First-principles data

At the r²SCAN level, the Nb$_{5}$W$_{3}$(110) surface (space group P4/mmm, no. 123) (4.5 Å film) shows a surface energy γ of 2.7 J/m^2. According to PET-OMat-S (machine-learned potential), substitutional Ga on the Zn site (site 3 of 3) in SrZn$_{11}$ (space group I4$_{1}$/amd, no. 141) (1 in 22) has a substitution energy of 0.1 eV. According to HSE06, the GeTe$_{2}$(110) surface (space group I-42d, no. 122) (20.5 Å film) has an electron affinity χ of 4.7 eV. At the PET-OMat-S (machine-learned potential) level, Cu2SnS3 (space group Imm2) shows a G$_{H}$ of 26.00 GPa, a polycrystalline Young's modulus (Hill) of 68.83 GPa, an isotropic Poisson ratio (VRH) of 0.324, a longitudinal sound velocity v$_{l}$ (polycrystalline) of 4.643 km/s, a polycrystalline transverse sound velocity of 2.370 km/s and an elastic Debye temperature θ$_{D}$ of 289.1 K. In experiments on Cu2SnS3 (high-temperature cubic, F-43m), the longitudinal speed of sound is 4.95 km/s (polycrystal, ultrasonic). In experiments on Cu2SnS3 (phase not stated), the Debye temperature is 214 K. According to r²SCAN+rVV10, Cr substituting for Mn (7-fold site) in MnSe (space group Pmm2) (1 in 12) has a total spin moment per cell of 1 μB and a largest on-site spin moment of 4.373 μB. At the r²SCAN+rVV10 level, Ba$_{2}$FeO$_{9}$Sn$_{2}$Sr (space group P3m1, no. 156) (remark: doubtful: it includes the strain energy of another functional's geometry) shows a mixing enthalpy with respect to P-3m1 Sr$_{3}$FeSn$_{2}$O$_{9}$ and P-3m1 Ba$_{3}$FeSn$_{2}$O$_{9}$ of 2.321 meV/atom. At the PBEsol level, AgGaS$_{4}$Zn$_{2}$ (space group I-42m, no. 121) shows a lowest optical-branch frequency at the BZ center (negative for an imaginary mode) of 58.24 cm-1. At the HSEsol level, MoNb$_{3}$W$_{4}$ (space group P4mm, no. 99) shows a DOS within ~0.2 eV of E$_{F}$ of 0.452 states/eV per atom. According to r²SCAN, IrNi2Ge2Si (space group P4mm) has an average volume per atom of 14 Å³/atom. At the r²SCAN-L level, a neutral Au vacancy (site 4 of 4) in AuAgIn (space group P3m1) (48-atom cell) (remark: doubtful) shows a DOS within ~0.4 eV of E$_{F}$ of 0.291 states/eV per atom. At the HSE06 level, the CoPTa$_{4}$(101) surface (space group P4/mcc, no. 124) (7.7 Å film) shows a calculated band gap of 0.0 eV. At the HSE03 level, the (10-10) surface of Ta3Nb3Pt2 (space group R32) (6.3 Å film) shows a workfunction of 4.0 eV. According to revPBE0, a neutral Mg antisite on the Zn site (site 1 of 4) in HgMgS$_{6}$Zn$_{4}$ (space group P3m1, no. 156) (36-atom cell) has a calculated largest energy gap near the Fermi level of 2.907 eV and a calculated energy separation between the highest filled and lowest empty states of 2.907 eV. According to r²SCAN, the Co$_{3}$Ni(100) surface (space group Pmmn, no. 59) (6.0 Å film) has a total magnetic moment per atom of 1.5 μB/atom. According to PET-OMat-S (machine-learned potential), Co$_{5}$MnNiPd (space group Amm2, no. 38) has an enthalpy of formation of 0.1 eV atom⁻¹. According to PBEsol, the Co$_{3}$Fe$_{2}$Mn$_{2}$(101) surface (space group I4/mmm, no. 139) (8.2 Å film) (remark: doubtful) has a surface energy γ of 3.0 J/m^2. According to HSE06, a neutral C-site vacancy (site 5 of 5) in C$_{5}$NbSi$_{4}$ (space group P3m1, no. 156) (70-atom cell) has a DOS within ~0.4 eV of E$_{F}$ of 0.168 states/eV per atom. According to HSE06, Co$_{2}$IrNi (space group P-6m2, no. 187) has a total magnetic moment per atom of 1.4 μB/atom. According to HSE06, the (0001) surface of Mg4Zn3 (space group P63/m) (4.6 Å film) (remark: doubtful) has a workfunction of 3.9 eV. At the PBEsol level, CuLaMgP$_{2}$ (space group P3m1, no. 156) shows an electron effective mass m* of 0.47 m0. According to r²SCAN+D3(BJ), a neutral Sr antisite on the Ba site in ordered Ba$_{0.5}$Sr$_{0.125}$Ca$_{0.375}$ (space group P4/mmm, no. 123) (32-atom cell) has a DOS within ~0.4 eV of E$_{F}$ of 1.504 states/eV per atom. According to HSE12s, HfMoSi$_{6}$Ti (space group P2, no. 3) has a DOS within ~0.4 eV of E$_{F}$ of 0.229 states/eV per atom. At the r²SCAN+D3(BJ) level, a freestanding sheet of InSbTe$_{3}$ (space group Pnma, no. 62) (3 layers) shows an E$_{vac}$ − E$_{VBM}$ of 5.1 eV. At the PBEsol+DMFT level, a neutral W-site vacancy in FeIr$_{6}$W (space group P4/mmm, no. 123) (32-atom cell) shows a largest long-lived d-shell local moment in the paramagnetic state of 1.958 μB and a largest instantaneous d-shell magnetic moment of 2.477 μB. At the r²SCAN level, CeGa$_{2}$ (space group P6/mmm, no. 191) shows a DOS within ~0.4 eV of E$_{F}$ of 1.131 states/eV per atom, a spin polarization ratio near the Fermi energy of 56.17 % and a largest on-site spin moment of 0.932 μB. At the HSE06+D3(BJ) level, substitutional Bi on the Te site (next to 1 Hg and 3 Zn) in HgSTeZn (space group P2, no. 3) (1 in 6) shows a calculated largest energy gap near the Fermi level of 0.643 eV and a calculated energy separation between the highest filled and lowest empty states of 0.000 eV. At the PBEsol level, a (001) slab of Ag$_{4}$Au (about 10 Å thick ({100} on the underlying cubic axes), with Cu for the outermost Ag) shows a mean nearest-neighbour (NN) spacing of 2.667 angstrom, a thickness between the outermost atoms of 7.513 angstrom and a minimum distance d$_{min}$ from a substitution site to any atom in the rest of the slab of 2.620 angstrom. According to HSE06, the Ag$_{4}$Au$_{5}$Zn$_{4}$(110) surface (space group I4/m, no. 87) (21.3 Å film) (remark: doubtful: it includes the strain energy of another functional's geometry) has a surface energy γ of 0.9 J/m^2. At the r²SCAN level, the CSi$_{2}$Sn(100) surface (space group Fmm2, no. 42) (12.8 Å film) shows an electron affinity χ of 4.1 eV. According to PBEsol, CoIr (space group I4$_{1}$/amd, no. 141) has a unit-cell edge length a of 3.618 angstrom and a unit-cell parameter c of 7.414 angstrom. At the PET-MAD-S 1.6 (machine-learned potential) level, SSc$_{6}$SeTe (space group Cm, no. 8) shows an average volume per atom of 21 Å³/atom. According to TM, Sn substituting for Si (6-fold site) in Ni3Si4 (space group R-3m) (1 in 16) (remark: doubtful: it includes the strain energy of another functional's geometry) has a substitution energy of 0.2 eV.